{"formula": "Bi3GaTe6", "sg": "Cmc21", "xc": "r2SCAN+rVV10 shifted to the HSE06 gap", "refractive index at long wavelengths": 4.63, "electronic permittivity": 21.4, "refractive index at 589 nm": 5.15, "birefringence at long wavelengths": 0.628, "birefringence at 589 nm": 0.269, "onset of direct absorption at 1 per μm [eV]": 0.97}
{"formula": "Ca3Mn2Si3O12", "sg": "I41/a", "xc": "r2SCAN+U shifted to the HSE06 gap", "refractive index at long wavelengths": 1.85, "electronic permittivity": 3.40, "refractive index at 589 nm": 1.89, "birefringence at long wavelengths": 0.010, "birefringence at 589 nm": 0.013, "Abbe number": 21}
{"formula": "NaNiRuF6", "sg": "C2/m", "xc": "r2SCAN+U shifted to the HSE06 gap", "refractive index at long wavelengths": 1.50, "electronic permittivity": 2.26, "refractive index at 589 nm": 1.53, "birefringence at long wavelengths": 0.039, "birefringence at 589 nm": 0.058, "onset of direct absorption at 1 per μm [eV]": 2.96}
{"formula": "AsS", "sg": "P212121", "xc": "r2SCAN+rVV10 shifted to the HSE06 gap", "refractive index at long wavelengths": 2.54, "electronic permittivity": 6.44, "refractive index at 589 nm": 2.79, "birefringence at long wavelengths": 0.287, "birefringence at 589 nm": 0.450, "onset of direct absorption at 1 per μm [eV]": 2.54, "lab value": "AsS (realgar, P21/c): refractive index = 2.684 (at 589 nm, biaxial crystal), size of the birefringence = 0.166 (at 589 nm)"}
{"formula": "KTlOs2O8", "sg": "C2/m", "xc": "r2SCAN shifted to the HSE06 gap", "refractive index at long wavelengths": 1.87, "electronic permittivity": 3.48, "refractive index at 589 nm": 1.92, "birefringence at long wavelengths": 0.082, "birefringence at 589 nm": 0.204, "onset of direct absorption at 1 per μm [eV]": 1.77}
{"formula": "PbMg3(CO3)4", "sg": "R32", "xc": "r2SCAN shifted to the HSE06 gap + SOC", "refractive index at long wavelengths": 1.75, "electronic permittivity": 3.05, "refractive index at 589 nm": 1.77, "birefringence at long wavelengths": 0.184, "birefringence at 589 nm": 0.195, "Abbe number": 43}
{"formula": "NaNd2CuS4", "sg": "Cmcm", "xc": "r2SCAN shifted to the HSE06 gap", "refractive index at long wavelengths": 2.42, "electronic permittivity": 5.85, "refractive index at 589 nm": 2.64, "birefringence at long wavelengths": 0.133, "birefringence at 589 nm": 0.161, "onset of direct absorption at 1 per μm [eV]": 2.16}
{"formula": "tetragonal BiOI", "sg": "P4/nmm", "xc": "r2SCAN shifted to the HSE06 gap + SOC", "refractive index at long wavelengths": 2.77, "electronic permittivity": 7.69, "refractive index at 589 nm": 3.20, "birefringence at long wavelengths": 0.275, "birefringence at 589 nm": 0.468, "onset of direct absorption at 1 per μm [eV]": 2.17}